Simulation summary

| Crystal | System | Functional | Remark | Result |
|---|---|---|---|---|
| Si(001)-(2×1):H surface, apart from the reacting sites | reaction SbH3(g) → SbH2* + H* (dissociative adsorption) at the two atoms of one dimer (bare Ge and bare Ge), 2.36 nm² cell | r2SCAN+rVV10 | this method missed its lab check on barriers | ΔE‡ (from the adsorbed state) 0.46 eV; transition-state energy relative to the separated reactants -0.30 eV; backward reaction barrier 1.94 eV |
| methylated amorphous SiO2 (a model of SiOCH), with 2.8 Si-CH3 and 1.4 OH per nm², carrying the product of O-H* + Mo(NtBu)2(NMe2)2 → O-Mo(NtBu)2(NMe2)* + HNMe2 | reaction Mo(NtBu)2(NMe2)* + H2 → MoH(NtBu)2* + HNMe2, 1.45 nm² cell | optB88-vdW//r2SCAN+rVV10 | not checked against measurements; one patch of a glass that a learned potential made; the reference surface relaxed to a lower form; the slab may have a lower form | barrier height measured from the adsorbed state 1.37 eV; transition-state energy relative to the separated reactants 1.29 eV; ΔE_rxn (separated reactants → adsorbed products) -0.28 eV; reaction energy from the separated reactants to the separated products 0.90 eV; desorption energy of the gaseous by-product 1.18 eV |
| otherwise clean Si(001)-(2×1) surface | reaction AsH2* → AsH* + H* (decomposition of an adsorbed fragment; the group's H moves to a surface Si atom that is bonded to its site, and its As atom bonds to a surface Si atom that is bonded to its site) at neighbouring atoms of two dimers in one row (Si-AsH2 and Si-H), 2.36 nm² cell | r2SCAN+rVV10 | this method missed its lab check on barriers; a state with two lone dangling bonds may have a lower, spin-polarized form; the reference surface isn't in its lowest form | ΔE‡ 0.47 eV; backward reaction barrier 0.91 eV |
| β-Si₃N₄(0001) (NH₂: 6.0 nm⁻², NH: 6.0 nm⁻²) | etch step (*N)2(*NH)SiF + HF(g) → (*N)2SiF2···*NH2 (HF adding across the Si-N back bond (to *NH); biaxially strained by +2%), 1.56 nm² cell | rev-vdW-DF2//r2SCAN+rVV10 | r2SCAN+rVV10 missed its lab check on barriers | barrier height ΔE‡ above the adsorbed pre-reaction complex 1.00 eV; transition-state energy relative to the separated reactants 0.53 eV; ΔE‡_rev 0.37 eV |